[DFT-r2SCAN] hexagonal Ni7Tb3B2 [P63/mmc]: optical dielectric constant (real part, 633 nm) = -4.3, imaginary part of the dielectric function at 633 nm = 22
[DFT-r2SCAN] tetragonal Bi2InPd9 [P4/mmm]: optical dielectric constant (real part, 633 nm) = -8.4, imaginary part of the dielectric function at 633 nm = 36
[DFT-r2SCAN] orthorhombic InRh5Zr2 [Pbam]: optical dielectric constant (real part, 633 nm) = 15, imaginary part of the dielectric function at 633 nm = 29
[DFT-r2SCAN] tetragonal Rh4CaSi2 [P42/mnm]: optical dielectric constant (real part, 633 nm) = 2.2, imaginary part of the dielectric function at 633 nm = 24
[DFT-r2SCAN] CaCu5-type Fe5Y: optical dielectric constant (real part, 633 nm) = -2.7, imaginary part of the dielectric function at 633 nm = 20
[DFT-r2SCAN] tetragonal BiMg3 [I4/mmm]: optical dielectric constant (real part, 633 nm) = -13, imaginary part of the dielectric function at 633 nm = 25
[DFT-r2SCAN] cubic AlZn4Ag [F-43m]: optical dielectric constant (real part, 633 nm) = -28, imaginary part of the dielectric function at 633 nm = 38
[DFT-r2SCAN] tetragonal Ti4SiP [P4/mcc]: optical dielectric constant (real part, 633 nm) = 1.1, imaginary part of the dielectric function at 633 nm = 22